First-principles data

When the (1 0 0) surface plane of GeSiO4 (P-421m, no. 113) (4.4 Å thin film) is calculated with GGA-PBEsol (remark: doubtful: it includes the strain energy of another functional's geometry), the surface formation energy is 0.6 J m⁻².

We ran PET-OMat-S (machine-learned potential) on the (1 0 0) surface plane of TaMo (Cmmm, no. 65) (9.6 Å thin film) and found that its surface formation energy is 3.0 J m⁻².

We ran r²SCAN on the (0 0 1) surface plane of InSb (Pa-3, no. 205) (7.9 Å thin film) and found that its surface formation energy is 0.3 J m⁻².

When the (100) surface of VCoNiSi6 (I4mm) (3.6 Å film) is calculated with r²SCAN (remark: doubtful: it includes the strain energy of another functional's geometry), the surface formation energy is 1.6 J m⁻².

When the (1 1 0) surface plane of NiSiAs (F-43m, no. 216) (5.9 Å thin film) is calculated with r²SCAN (remark: doubtful: it includes the strain energy of another functional's geometry), the surface formation energy is 0.5 J m⁻².

We ran GGA-PBE on the (100) surface of Ga2PAs (C2/m) (19.7 Å film) and found that its surface formation energy is 0.9 J m⁻².

When the (1 0 0) surface plane of RhAuPb4 (I422, no. 97) (13.9 Å thin film) is calculated with DFT-LDA (remark: doubtful: it includes the strain energy of another functional's geometry), the surface formation energy is 0.8 J m⁻².

When the (1 0 0) surface plane of FeB-type YPt (Pnma, no. 62) (10.4 Å thin film) is calculated with PET-OMat-S (machine-learned potential), the surface formation energy is 1.1 J m⁻².

We ran GGA-PBE on the (0 1 0) surface plane of Cs4RbF5 (C2/m, no. 12) (6.4 Å thin film) and found that its surface formation energy is 0.3 J m⁻².

When the (11-20) surface plane of TaCu (R-3m, no. 166) (5.6 Å thin film) is calculated with GGA-PBE, the surface formation energy is 1.9 J m⁻².

We ran GGA-PBE on the (1 1 0) surface plane of YVRu2 (P4/mmm, no. 123) (8.7 Å thin film) (remark: doubtful: it includes the strain energy of another functional's geometry) and found that its surface formation energy is 1.5 J m⁻².

We ran r²SCAN on the (11-20) surface plane of K4HgP2 (R-3m, no. 166) (5.6 Å thin film) (remark: doubtful: it includes the strain energy of another functional's geometry) and found that its surface formation energy is 0.3 J m⁻².

When the (1 1 0) surface plane of RhPtPb4 (Cmme, no. 67) (7.6 Å thin film) is calculated with PET-OMAD-S (machine-learned potential), the surface formation energy is 0.7 J m⁻².

When the (110) surface of Ti2N2O (Cmc21) (10.3 Å film) is calculated with GGA-PBEsol, the surface formation energy is 1.2 J m⁻².

When the (11-20) surface plane of PdAgCuIn (P3m1, no. 156) (9.1 Å thin film) is calculated with PET-OMat-S (machine-learned potential), the surface formation energy is 0.6 J m⁻².

We ran GGA-PBEsol on the (0 1 0) surface plane of NiAg2Cu2Al5 (Cm, no. 8) (6.1 Å thin film) and found that its surface formation energy is 1.4 J m⁻².

When the (1 0 0) surface plane of Li4Mg (C2/m, no. 12) (6.8 Å thin film) is calculated with MEAM (force field), the surface formation energy is 0.4 J m⁻².

We ran PET-MAD-S 1.6 (machine-learned potential) on the (0 1 0) surface plane of SnPbSTe (Cm, no. 8) (4.4 Å thin film) and found that its surface formation energy is 0.2 J m⁻².

We ran GGA-PBE on the (1 0 0) surface plane of LaRh2As2 (P4/nmm, no. 129) (6.5 Å thin film) and found that its surface formation energy is 1.0 J m⁻².

When the (1 1 0) surface plane of Ni3Al4 (C2/m, no. 12) (3.6 Å thin film) is calculated with rev-vdW-DF2 (remark: doubtful: it includes the strain energy of another functional's geometry), the surface formation energy is 1.8 J m⁻².

We ran GGA-PBEsol on the (1 0 0) surface plane of RuCoSi2 (P21, no. 4) (13.7 Å thin film) and found that its surface formation energy is 2.7 J m⁻².

Experiment gives the (110) surface of GaP (F-43m) a surface energy of 1.9 J/m² (zinc-blende, (110) face). We ran r²SCAN+rVV10 on the (1 1 0) surface plane of zincblende GaP (7.8 Å thin film) and found that its surface formation energy is 1.0 J m⁻².

We ran GGA-PBEsol on the (1 0 0) surface plane of CrFeAs (P4/nmm, no. 129) (3.6 Å thin film) and found that its surface formation energy is 1.8 J m⁻².

We ran MACE-MPA-0 (machine-learned potential) on the (1 1 0) surface plane of MoCrAl (I4mm, no. 107) (10.8 Å thin film) and found that its surface formation energy is 2.1 J m⁻².

We ran GGA-PBE on the (1 1 0) surface plane of AgO4I (I-42m, no. 121) (3.7 Å thin film) and found that its surface formation energy is 0.1 J m⁻².

We ran DFT-LDA on the (11-20) surface plane of BeSnAs2 (R3m, no. 160) (3.9 Å thin film) and found that its surface formation energy is 0.7 J m⁻².

We ran GGA-PBEsol on the (110) surface of tetragonal BaO2 (I4/mmm) (10.7 Å film) and found that its surface formation energy is 0.4 J m⁻².

We ran GGA-PBE on the (1 0 0) surface plane of Ni3Cu (I4/mmm, no. 139) (7.1 Å thin film) and found that its surface formation energy is 2.0 J m⁻².

When the (11-20) surface plane of In3P2Sb (P3m1, no. 156) (4.3 Å thin film) is calculated with GGA-PBEsol, the surface formation energy is 0.4 J m⁻².

When the (1 1 0) surface plane of MgAg2La (Fm-3m, no. 225) (7.6 Å thin film) is calculated with r²SCAN+D4 (remark: doubtful: it includes the strain energy of another functional's geometry), the surface formation energy is 0.9 J m⁻².

When the (10-10) surface of Ga3PAs2 (P63mc) (6.8 Å film) is calculated with PBE+D3 (remark: doubtful: it includes the strain energy of another functional's geometry), the surface formation energy is 0.7 J m⁻².

We ran PET-OMat-S (machine-learned potential) on the (0 1 0) surface plane of Cd3HgTe4 (Cm, no. 8) (6.9 Å thin film) and found that its surface formation energy is 0.2 J m⁻².